First-principles data

crystal & space group & case & functional & remark & result \\
\hline
Sr2ZnAl3 & Cm & (010) surface, 11.7 Å film & OFR2 & doubtful: it includes the strain energy of another functional's geometry & surface energy 0.9 J/m2 \\
La3NPBi & P21/m & (010) surface, 6.5 Å film & r²SCAN & - & surface energy 1.0 J/m2 \\
Pb3S2Te & C2/c & - & HSE06 & - & calculated band gap 1.0 eV \\
Au1 Ti1 Zn2 & F$\bar{4}$3m, No. 216 & - & HSE06 & doubtful: it includes the strain energy of another functional's geometry & formation energy -0.3 eV/atom \\
Rh5 W4 Zn1 & P4/mmm, No. 123 & (110) facet, 5.8 Å film & PET-MAD-S 1.6 (machine-learned potential) & - & surface energy 3.2 J/m2 \\
Cl1 F3 Pd1 Rb2 & Amm2, No. 38 & (110) facet, 7.1 Å film & PBEsol & - & calculated band gap 1.9 eV \\
BaMgCu2 & P63/mmc & Mn substituting for Cu, 1 in 16 & PBEsol & doubtful & net spin moment of the cell 3.772 μB \\
Ni7Si & Fm-3m & - & r²SCAN & doubtful: the average over energy may be far from the value at the Fermi level itself, and can even change the other way & spin polarisation near the Fermi level -57.81 % \\